Computed values

## CuSbSe2 (copper antimony diselenide) [R3m], at p = 2 GPa
LAK results
density of states N(E) averaged over approximately E_F ± 0.2 eV: 0.405 states/eV per atom
average electron speed at the Fermi level: 4.000 10⁵ m/s

## N4 V3 Zr1 [Cmmm]
DFT (PBE) results
remark: not the ground state; doubtful
density of states N(E) averaged over approximately E_F ± 0.2 eV: 0.697 states/eV per atom
near-E_F spin polarization: 32.85 %
maximum local spin moment: 0.924 μ_B

## Lu1 Ni5 [P6/mmm], +2.4% isotropic strain within the (11-20) plane
revPBE results
density of states N(E) averaged over approximately E_F ± 0.2 eV: 1.019 states/eV per atom
near-E_F spin polarization: -27.52 %
maximum local spin moment: 0.366 μ_B

## VSn2S3Se3 [P3m1]
vdW-DF-cx results
density of states N(E) averaged over approximately E_F ± 0.2 eV: 0.262 states/eV per atom
near-E_F spin polarization: 76.03 %
maximum local spin moment: 1.358 μ_B

## Cu3 Ni1 [Cmmm], at p = 4.5 GPa
DFT (PBEsol) results
density of states N(E) averaged over approximately E_F ± 0.2 eV: 0.497 states/eV per atom
average electron speed at the Fermi level: 5.566 10⁵ m/s

## NbO2 (niobium(IV) oxide) [I4_1/amd], -1.5% isotropic strain within the (001) plane
WC results
density of states N(E) averaged over approximately E_F ± 0.2 eV: 0.222 states/eV per atom

## Ag1 Al3 Cu1 [P2/m], uniaxial strain ∥ [100]: +1%
DFT-LDA results
density of states N(E) averaged over approximately E_F ± 0.2 eV: 0.270 states/eV per atom

## Au1 Eu2 Pt1 [Fm-3m]
DFT (PBEsol) results
remark: doubtful
density of states N(E) averaged over approximately E_F ± 0.2 eV: 1.563 states/eV per atom
near-E_F spin polarization: 70.73 %

## B2 La1 Ni3 [P6/mmm]
DFT (PBEsol) results
density of states N(E) averaged over approximately E_F ± 0.2 eV: 0.722 states/eV per atom

## Pt1 Si3 W2 [Cm], fixed W2GeSi3 cell
DFT (r2SCAN) results
density of states N(E) averaged over approximately E_F ± 0.2 eV: 0.427 states/eV per atom

## Hf2 Nb1 O6 [P-3m1], uniaxial ε_[1-100] = +1.5%, ε_⊥ = 0
DFT (PBEsol) results
density of states N(E) averaged over approximately E_F ± 0.2 eV: 0.691 states/eV per atom
strain energy: 2.465 meV per atom
uniaxial stress (tension positive): 5.548 GPa

## Al2 Ba1 O6 Sn1 [P4/mmm]
DFT (PBEsol) results
density of states N(E) averaged over approximately E_F ± 0.2 eV: 0.256 states/eV per atom